crystal & symmetry & system & functional & remark & result \\
\hline
the gas-phase protolysis IrF6 + H2O2 → Ir(OOH)F5 + HF & - & - & PW6B95-D3(BJ)//ωB97X-D3(BJ) & the same calculation in ωB97M-V missed its lab check on transition metals' reaction enthalpies; spin-contaminated; strong spin-orbit coupling is left out & reaction enthalpy at 298 K -88.7 kJ/mol \\
4H-silicon carbide & P6$_{3}$mc & Cl$_{\mathrm{C}}$-Ga$_{\mathrm{Si}}$ associate, 4H polytype, charge +1, Cs symmetry, atom: the defect's Cl, with 3 Si and 1 Ga as neighbours & r2SCAN meta-GGA & - & on-site force constant (stiffest axis, with all other atoms held) 12.4 eV/Å²; on-site force constant (middle axis, with all other atoms held) 11.7 eV/Å²; on-site force constant (softest axis, with all other atoms held) 9.11 eV/Å² \\